Calculated properties

Zn_Al defect near the interface between amorphous Al2O3 and the amorphous In3GaZn2O8 beneath it, distance to interface 1 = 5.2 Å, in a-Al2O3, O coordination number 5 by DFT-HSE06 (remark: one site in one model) → total spin magnetization in charge state 0 1 μB, distance from the Zn atom to its nearest bonded neighbor, O, in the 0 charge state 1.885 Å, IAO partial charge on Zn (charge state 0) 1.59 e, max. Hirshfeld spin per atom (O, q = 0) 0.73 μB
indium zinc oxide (amorphous, 1 In per 3 Zn), O atom (bonded to 3 In; 3.15 Å from the defect) at an O vacancy holding two H (charge 0; as two H on metals; the missing O was bonded to 1 In and 3 Zn; nearest metals In at 2.0 Å, Zn at 2.1 Å, Zn at 2.1 Å, Zn at 2.3 Å and In at 3.3 Å) by LAK on r2SCAN geometries (remark: such values missed their lab check; a learned potential made the glass) → ¹⁷O quadrupolar coupling constant C_Q 4.23 MHz